First-principles data

Compound, System, Theory, Remark, NQCC C_Q for ¹⁷O [MHz]
amorphous InGaZnO4 quenched at 3 K/ps, "O atom (bonded to 3 In and 1 Ga at 1.85 to 2.29 Å), undefected host, quenched structure no. 5", LAK on r²SCAN geometries, such values missed their lab check; a learned potential made the glass, 2.90